{"formula": "amorphous InGaZnO4 of low density (5.53 g/cm³)", "case": "O atom (bonded to 1 In, 1 Ga and 2 Zn; 3.00 Å from the defect) at interstitial H (charge -1; as a hydroxyl; nearest metals Zn at 2.4 Å, Zn at 2.6 Å, In at 2.8 Å, Zn at 3.2 Å and In at 3.3 Å)", "xc": "LAK on r²SCAN geometries", "remark": "such values missed their lab check; a learned potential made the glass; metals trap two of the electrons, and in HSE06 such forms are almost never as stable as charge +1", "¹⁷O quadrupolar coupling constant C_Q [MHz]": 2.33}